## ordered Mg0.25Hg0.5Cd0.25S (space group I-42m), hole transport
r2SCAN with spin–orbit coupling results
remark: The undoped crystal's own electrons and holes change the coefficient by 10 μV/K or more up to 10¹⁸ per cm³ at 900 K, and the second set's often at heavier doping and lower temperature too. Those values hang on the gap, and on giving electrons and holes the same relaxation time. r2SCAN usually makes a gap too narrow. HSE06 gives these bands a gap of 1.74 eV
Seebeck coefficient at 600 K (doping 1e+18 per cm³): 696 μV/K
Seebeck coefficient at 600 K (doping 1e+19 per cm³): 498 μV/K
Seebeck coefficient at 600 K (doping 1e+20 per cm³): 304 μV/K
Seebeck coefficient at 600 K (doping 1e+21 per cm³): 134 μV/K

## Zn5Te4Se (space group P3m1)
r2SCAN and r2SCAN+rVV10 results
electronic permittivity: 7.45
ionic permittivity: 2.58
refractive index: 2.73
birefringence: 0.037
reflectance below the gap: 0.215
electronic polarisability: 43.9 Å³ per formula unit